Calculated properties

According to DFT (r2SCAN), Cu₅Au₄Si in Cmmm, orthorhombic has a ρ of 13.46 g/cm³, a ΔE vs. competing phases of 28 meV atom⁻¹, an energy of cohesion of 3.81 eV atom⁻¹ and a D(EF) of 0.28 per eV per atom.

At the DFT (r2SCAN) level, α-quartz GeO2 in P3121 shows a ρ of 4.25 g/cm³, a ΔE vs. competing phases of 58 meV atom⁻¹ and an energy of cohesion of 4.95 eV atom⁻¹. In the lab, it shows a density of 4.28 g/cm³ (hexagonal quartz-like) and a cohesive energy of 4.9094 eV per atom (hexagonal, 0 K).

At the DFT (r2SCAN) level, RbSr2Mo2O8(OH)·H2O in Cm shows a ρ of 3.55 g/cm³, a ΔE vs. competing phases of 43 meV atom⁻¹ and an energy of cohesion of 5.07 eV atom⁻¹.

According to DFT (r2SCAN), Sc8InSe6S6 in P-3m1 has a ρ of 3.58 g/cm³, a ΔE vs. competing phases of 75 meV atom⁻¹, an energy of cohesion of 5.12 eV atom⁻¹ and a D(EF) of 0.26 per eV per atom.

At the r2SCAN+rVV10 level, Sc3Nb3Os8Sn2 in Pm-3m shows a ρ of 14.02 g/cm³, a ΔE vs. competing phases of 41 meV atom⁻¹, an energy of cohesion of 7.13 eV atom⁻¹ and a D(EF) of 0.08 per eV per atom.

According to r2SCAN+rVV10, InSnNb₂S₄ in P3m1, trigonal has a ρ of 5.45 g/cm³, a ΔE vs. competing phases of 74 meV atom⁻¹, an energy of cohesion of 4.96 eV atom⁻¹ and a D(EF) of 0.44 per eV per atom.

At the DFT-LDA level, CuAu₃Al₂ in Pmn2₁, orthorhombic shows a ρ of 13.24 g/cm³, a ΔE vs. competing phases of 6 meV atom⁻¹ and a D(EF) of 0.23 per eV per atom.

At the DFT (r2SCAN) level, ZrPt5Al in Cmmm shows a ρ of 16.63 g/cm³, a ΔE vs. competing phases of 46 meV atom⁻¹, an energy of cohesion of 6.36 eV atom⁻¹ and a D(EF) of 0.27 per eV per atom.

At the r2SCAN+U level, MnSb₂SiO₆ in P-1, triclinic shows a ρ of 4.30 g/cm³ and a ΔE vs. competing phases of 46 meV atom⁻¹.

According to DFT (r2SCAN), Sc5Hg2B8 in R-3m has a ρ of 6.37 g/cm³, a ΔE vs. competing phases of 30 meV atom⁻¹, an energy of cohesion of 5.47 eV atom⁻¹ and a D(EF) of 0.44 per eV per atom.

At the DFT (r2SCAN) level, NaGeN in P6₃mc, hexagonal shows a ρ of 4.27 g/cm³.

According to DFT (r2SCAN), Hg2ReO5 in P21/c has a ρ of 7.09 g/cm³, a ΔE vs. competing phases of 6 meV atom⁻¹ and an energy of cohesion of 4.02 eV atom⁻¹.

According to DFT (PBEsol), RuRh2 in P-3m1 has a ρ of 12.61 g/cm³ and a D(EF) of 1.26 per eV per atom.

At the DFT (r2SCAN) level, LaZr₂N₄ in Pnma, orthorhombic shows a ρ of 6.54 g/cm³, a ΔE vs. competing phases of 172 meV atom⁻¹, an energy of cohesion of 6.45 eV atom⁻¹ and a D(EF) of 0.38 per eV per atom.

At the DFT (r2SCAN) level, ordered Cs₀.₈₇₅Rb₀.₁₂₅ in Fm-3m, cubic shows a ρ of 1.76 g/cm³, a ΔE vs. competing phases of 12 meV atom⁻¹, an energy of cohesion of 0.69 eV atom⁻¹ and a D(EF) of 1.25 per eV per atom.

According to r2SCAN+rVV10, CuGa₃Se₅ in C222, orthorhombic has a ρ of 5.31 g/cm³, a ΔE vs. competing phases of 90 meV atom⁻¹ and an energy of cohesion of 3.52 eV atom⁻¹.

At the DFT (r2SCAN) level, BaSi₅PN₉ in Cm, monoclinic shows a ρ of 3.84 g/cm³, a ΔE vs. competing phases of 27 meV atom⁻¹ and an energy of cohesion of 5.73 eV atom⁻¹.

According to r2SCAN+rVV10, NaSnN in P3m1 has a ρ of 5.00 g/cm³ and an energy of cohesion of 3.36 eV atom⁻¹.

At the r2SCAN+rVV10 level, B4As3S4 in P-3 shows a ρ of 3.33 g/cm³, a ΔE vs. competing phases of 16 meV atom⁻¹ and an energy of cohesion of 4.58 eV atom⁻¹.

At the DFT (r2SCAN) level, SrHg₄In₂ in I4/mmm, tetragonal shows a ρ of 10.07 g/cm³, an energy of cohesion of 1.45 eV atom⁻¹ and a D(EF) of 0.38 per eV per atom.

According to r2SCAN+U, infinite-layer BaCuO₂ has a ρ of 6.38 g/cm³ and a ΔE vs. competing phases of 65 meV atom⁻¹.

At the r2SCAN+rVV10 level, Rb₂HgF₄ in Cmce, orthorhombic shows a ρ of 5.31 g/cm³, a ΔE vs. competing phases of 6 meV atom⁻¹ and an energy of cohesion of 3.26 eV atom⁻¹.

According to r2SCAN+rVV10, AlSe in P6₃/mmc, hexagonal has a ρ of 3.51 g/cm³, a ΔE vs. competing phases of 11 meV atom⁻¹ and an energy of cohesion of 4.04 eV atom⁻¹.

According to DFT (r2SCAN), Mn2Al2Si in P4/nmm has a ρ of 4.62 g/cm³, a ΔE vs. competing phases of 44 meV atom⁻¹, an energy of cohesion of 3.94 eV atom⁻¹ and a D(EF) of 0.39 per eV per atom.

At the DFT (r2SCAN) level, KTlLa₂Th₂Ti₂O₁₂ in Pmma, orthorhombic shows a ρ of 7.01 g/cm³, a ΔE vs. competing phases of 53 meV atom⁻¹ and an energy of cohesion of 6.71 eV atom⁻¹.

At the DFT (r2SCAN) level, ScHfW₃C₅ in Pmn2₁, orthorhombic shows a ρ of 12.65 g/cm³, a ΔE vs. competing phases of 14 meV atom⁻¹, an energy of cohesion of 7.70 eV atom⁻¹ and a D(EF) of 0.32 per eV per atom.

At the DFT (r2SCAN) level, Ni₁₃Pd₂ in P-1, triclinic shows a ρ of 9.52 g/cm³, a ΔE vs. competing phases of 108 meV atom⁻¹, an energy of cohesion of 4.48 eV atom⁻¹ and a D(EF) of 1.16 per eV per atom.

At the r2SCAN+rVV10 level, Pb₃CdS₄ in R-3m, rhombohedral shows a ρ of 7.29 g/cm³, a ΔE vs. competing phases of 25 meV atom⁻¹ and an energy of cohesion of 3.54 eV atom⁻¹.

According to r2SCAN+rVV10, SnTe in Pnma has a ρ of 6.35 g/cm³, a ΔE vs. competing phases of 13 meV atom⁻¹ and an energy of cohesion of 3.26 eV atom⁻¹. Measurements on SnTe (Fm-3m) find a cohesive energy of 568 kJ/mol (heats of formation). Measurements on SnTe (cubic, Fm-3m) find a density of 6.45 g/cm³.

At the DFT (r2SCAN) level, MnO₂ in Pa-3, cubic shows a ρ of 5.67 g/cm³, a ΔE vs. competing phases of 171 meV atom⁻¹ and an energy of cohesion of 4.81 eV atom⁻¹. Experiment gives MnO2 (phase not stated) a cohesive energy of 1299.1 kJ/mol (298.15 K, atomisation enthalpy at 298 K). Experiment gives MnO2 (pyrolusite, rutile type, P42/mnm) a density of 5.234 g/cm³ (298 K, X-ray density).

At the DFT (r2SCAN) level, TaNbCu2Al2 in Amm2 shows a ρ of 8.72 g/cm³, a ΔE vs. competing phases of 37 meV atom⁻¹, an energy of cohesion of 5.21 eV atom⁻¹ and a D(EF) of 0.45 per eV per atom.

At the DFT (r2SCAN) level, Sc₂CF in I4₁/amd, tetragonal shows a ρ of 3.93 g/cm³, a ΔE vs. competing phases of 101 meV atom⁻¹, an energy of cohesion of 5.94 eV atom⁻¹ and a D(EF) of 0.35 per eV per atom.